{"formula": "clean (110) surface of tungsten in comparison with amorphous SiO2 bearing 4.1 OH per square nanometer", "case": "initial uptake of tetraisopropoxohafnium with no inhibitor, 10 Pa precursor partial pressure", "xc": "transition-state theory on r2SCAN+rVV10 (no better than guessing on published processes)", "remark": "this method missed its lab check on sticking probabilities; first steps on ideal surfaces, not a film's selectivity; one patch of a glass that a learned potential made; the slab has a lower form; this approach missed its lab check on selectivity; uptake on W(110) may be too high", "log10 of the uptake rate on W(110) over that on SiO2 (150 °C)": 0.0, "log10 of the uptake rate on W(110) over that on SiO2 (250 °C)": 0.0, "log10 of the uptake rate on W(110) over that on SiO2 (350 °C)": 0.0}